First-principles data

Within RPBE, In6 cluster on Rh(111) (unreacted with the surface) (remark: the same calculation in r2SCAN+rVV10 missed its lab check; a larger cell may hold a lower, longer shape; the program warned about an electronic state) is found to have an E_upright/heaped − E_flat of 0.82 eV. Within HSE06+D3(BJ)//r2SCAN+rVV10, a cluster of 2 Ru atoms on α-cristobalite SiO₂(101) terminated by 2.4 OSi(CH3)3 and 2.4 OH groups per square nanometer (unreacted with the surface) (remark: the same calculation in r2SCAN+rVV10 missed its lab check; may include a change of the surface itself; an atom lies within the surface; rests on an intact structure that is metastable against reacting with the surface; the flat form isn't level) is found to have an E_upright/heaped − E_flat of 0.19 eV. a 4-atom zinc cluster supported on bare β-Si₃N₄(0001) (unreacted with the surface) was studied in DFT-PBEsol (remark: the same calculation in r2SCAN+rVV10 missed its lab check; the surface is metastable, as it has a lower form), where its E_upright/heaped − E_flat equals 0.41 eV. Within HSE06+D3(BJ)//r2SCAN+rVV10, rhenium cluster (n = 2) on a monolayer MoTe₂ support (unreacted with the surface) (remark: the same calculation in r2SCAN+rVV10 missed its lab check; rests on an intact structure that is metastable against reacting with the surface) is found to have an E_upright/heaped − E_flat of -0.64 eV.